First-principles data

| Formula | Symmetry | Theory | Result |
|---|---|---|---|
| monoclinic HgF₂·H₂O | P2₁/c | G0W0 from r2SCAN | computed E_g^QP (G₀W₀) 3.98 eV |
| tetragonal NiCuH | P4/mmm | r2SCAN | modulus of elasticity in shear 72 GPa; tensile modulus 191 GPa |